Calculated properties

When BaSrIn(110) [F4̄3m] (film 8.6 angstroms in thickness) is calculated with DFT (PBEsol), the density of states within about 0.2 eV of the Fermi energy is 1.524 states/eV per atom.
When a neutral V vacancy (site 3 of 3) in HfV3Al2C2 [P3m1] (32-atom cell, from the pure elements) is calculated with SCAN+rVV10 (remark: doubtful: it includes the strain energy of another functional's geometry), the formation energy is 3.89 eV.